Simulation summary

Within HSE06 at r2SCAN's lattice, Ge on Si's site next to interstitial H in β-Si3N4 [P63/m] (charge -1, Cs symmetry, local vibrational mode: the 2nd highest of 2, a bend or wag of H across its bond to N) (remark: may lie within the host's longitudinal optical band) is found to have a harmonic frequency ω of 1180 cm⁻¹.

Within PBEsol, the band of the antisymmetric deformation of CH3 bonded to N (mixed with the antisymmetric deformation of CH3 bonded to C; scissor of CH2 bonded to C and N; 10 modes per cell) at the reacting site after the step Hf(NEtMe)4 → Hf(NEtMe)3* + NEtMe* on bare Si(100), with buckled dimers (p(2×2)) (1.2 nm² cell) (remark: the product may have lower forms) is found to have a mean harmonic wavenumber weighted by IR intensity of 1392 cm⁻¹.

The band of the bend of OH bonded to Ge (the higher in wavenumber of 2 such; 2 modes per cell) at the reacting site after the step O-H* + SiMe3(NMe2) → O-SiMe3* + HNMe2 on fully passivated Ge(100)-2×1 with one OH on each dimer atom along one side of the row and one H on each along the other (1.3 nm² cell) was studied in rev-vdW-DF2 (remark: the product may have lower forms), where its mean harmonic wavenumber weighted by IR intensity equals 1012 cm⁻¹.

A defect pair of a substitutional carbon impurity at the aluminum site and a substitutional zinc impurity at the aluminum site (C_{Al}–Zn_{Al}) in sapphire (Al2O3) (charge 0, C1 symmetry, local vibrational mode: the 3rd highest of 3, mostly of atoms other than the defect's C) was studied in r2SCAN (remark: its lab check passed, but had no case like this), where its harmonic frequency ω equals 1050 cm⁻¹.